Compound & Symmetry & Functional & E_form [eV/atom] \\
\hline
Ti8V2Ir & C2/m & DFT-r2SCAN & -0.23 \\
CoMnS₃ & P1̄, triclinic & DFT-r2SCAN & -0.65 \\
CaNi2Sn2 & C2/m & DFT-r2SCAN & -0.39 \\
ScFe₂In & Pmma, orthorhombic & DFT-r2SCAN & -0.20 \\
In2USnSe4 & P2/m & r2SCAN+rVV10 & -0.78 \\
YNiZn₁₁ & C2/m, monoclinic & DFT-r2SCAN & -0.25 \\
FePd14Zn & Amm2 & DFT-r2SCAN & -0.11 \\
V4WRh & C2/m & DFT-r2SCAN & -0.26 \\